Simulation summary

r2SCAN+rVV10 predicts that TlCrSn2S6 in #162 has a highest hole effective mass in any crystal direction of 1.71 mₑ, a separation ΔE between the top valence band and the next lower band at the hole band edge of 0.31 eV, a smallest vertical gap to the next band up among states near the conduction band edge of 0.29 eV and a smallest energy separation to the next band among states near the valence band maximum of 0.24 eV.

r2SCAN+rVV10 predicts that PdSeO3 in #11 has a lowest optical phonon frequency at Γ of 102 1/cm and a highest Γ-point phonon frequency including LO–TO splitting of 806 1/cm.

r2SCAN+rVV10 gives KAgI2 in Cmc21 a magnetic moment per atom of 0.00 μ_B/atom.

r2SCAN+rVV10 gives Sr2NbO3N in #9 an E_form of -2.73 eV per atom.

r²SCAN predicts that K3Cu3As2 in R-3m has an atomic volume of 24.4 Å³/atom.

r²SCAN predicts that Li2AgAl2 in R-3m has a magnetic moment per atom of 0.00 μ_B/atom.

r²SCAN predicts that HB4O5F3 in #1 has an E_hull (compound itself excluded from the hull) of 26 meV atom⁻¹.

r2SCAN+D4 gives ordered Ga0.5Al0.5ICl in #5 an E_form of -1.05 eV per atom.